First-principles data

With ωB97M-V/SMD//B3LYP-D4 with no outer waters, we obtain for RuF3(OH)3²⁻ (aq) (octahedral, spin multiplicity 3) a lowest Wiberg index of any ruthenium–fluorine bond of 0.35, a largest Ru–F Wiberg bond order of 0.43, a minimum ruthenium–hydroxide Wiberg bond index of 0.61 and a greatest Wiberg bond index from Ru to a hydroxido ligand of 0.66.
Calculations on aqueous [RuF2(OH)3(H2O)]⁻ (octahedral, triplet) with ωB97M-V/SMD//B3LYP-D4 with no outer waters yield a lowest Wiberg index of any ruthenium–fluorine bond of 0.37, a largest Ru–F Wiberg bond order of 0.44, a minimum ruthenium–hydroxide Wiberg bond index of 0.66, a greatest Wiberg bond index from Ru to a hydroxido ligand of 0.69 and a Wiberg bond order between Ru and coordinated water of 0.24.
With ωB97M-V/SMD//B3LYP-D4 with no outer waters, we obtain for RuF4(OH)2²⁻ (aq) (octahedral, spin multiplicity 3) a lowest Wiberg index of any ruthenium–fluorine bond of 0.36, a largest Ru–F Wiberg bond order of 0.50, a minimum ruthenium–hydroxide Wiberg bond index of 0.65 and a greatest Wiberg bond index from Ru to a hydroxido ligand of 0.66.
Calculations on aqueous [RuF3(OH)2(H2O)]²⁻ (octahedral, doublet) with ωB97M-V/SMD//B3LYP-D4 with no outer waters yield a lowest Wiberg index of any ruthenium–fluorine bond of 0.33, a largest Ru–F Wiberg bond order of 0.36, a WBI(Ru–OH) of 0.56 and a Wiberg bond order between Ru and coordinated water of 0.26.